Simulation summary

Within DFT (PBE), cubic ScMo3C4 (Pm-3m) is found to have a formation energy of -0.10 eV/atom.

Within DFT (r2SCAN), tetragonal Rb2LuInF6 (I4/m) is found to have an ε_elec from r2SCAN of 2.53.

Within r²SCAN, for the best-conducting or the mean polarisation, orthorhombic CaPtSn (Pnma) is found to have an energy ħω_pl of the lowest plasma resonance (highest-conductivity or mean polarisation) of 12.98 eV.

triclinic Pr2SiO4(CN2) (P-1) was studied in r²SCAN+rVV10, where its atomic volume equals 13.4 Å³ per atom.

trigonal RhTi4N3 (P3m1) was studied in a learned potential, which relaxed it where DFT didn't, where its volume after relaxation with a machine-learning potential only equals 10.81 Å³ per atom, its formation energy after relaxation with a machine-learned potential only equals -1.487 eV/atom and its energy above hull after MLIP-only relaxation equals 58 meV per atom.

tetragonal Tl2MoSe4 (I-42m) was studied in DFT (r2SCAN), where its DOS effective mass of electrons mde equals 1.88 m_e, its smallest principal value of the conduction-band effective mass tensor equals 0.75 m_e, its maximum directional electron effective mass equals 4.55 m_e, its CB to CB+1 separation ΔE at the CBM k-point equals 0.18 eV, its hole density-of-states effective mass equals 2.50 m_e and its effective hole mass mh* along the direction of smallest mass equals 1.00 m_e.

Within hybrid DFT (HSE06), tetragonal LiBeP (P4/nmm) (remark: without LO-TO splitting) is found to have a maximum zone-center phonon frequency (no LO-TO splitting) of 643 1/cm.

Within DFT (r2SCAN), tetragonal LaMnCuGe2 (P4/nmm) is found to have a highest magnetic moment on any atom of 3.75 μB, a saturation magnetization of 0.00 T, an absolute spin polarisation at the Fermi level of 0.0 % and an energy change from FM to the most stable non-FM ordering of -82 meV per magnetic atom.